## MgIn7La4Pt2Li2 in P1
r²SCAN results
V/N: 24.2 Å^3/atom

## ZnIn2SiO6 in R-3, gallium atom occupying a silicon lattice site, substituted fraction x = 1/4
HSE06 results
calculated largest spacing between adjacent energy levels near the Fermi level: 3.211 eV
calculated electronic gap between occupied and empty levels: 0.000 eV